{"compound": "gaseous BaMe⁺", "system": "singlet, cation of: methylbarium", "method": "ωB97X-D3(BJ)", "Ba-C distance [Å]": 2.515}